Li2NbF6 (P-31m)
functional: LDA
remark: doubtful: it includes the strain energy of another functional's geometry
formation energy per atom: -3.26 eV per atom